Computed values

At the DFT (PBE) level, Fe3AsO7 (R3m) (spins alternating (0001) planes) (remark: doubtful) shows an energy relative to the ferromagnetically initialized state of -351.8 meV per Fe atom.